Computed values

Task: estimate the ωB97X-D3(BJ) result for gaseous HfFCl⁺ (doublet, cation of: chlorofluorohafnium).
Answer: Hf–F distance 1.835 Å, Hf–Cl distance 2.236 Å and Cl–Hf–F angle 110 °

Task: estimate the ωB97X-D3(BJ) result for gaseous HfF4(NMe3) (name: tetrafluoro(trimethylamine)hafnium).
Answer: Hf–F distance (center to ligand) 1.930 Å, Hf–N distance 2.407 Å, smallest ∠(F–Hf–F) 99 °, widest F–Hf–F angle 118 °, smallest angle subtended at hafnium by its fluorine and nitrogen neighbours 81 ° and largest F–Hf–N bond angle 180 °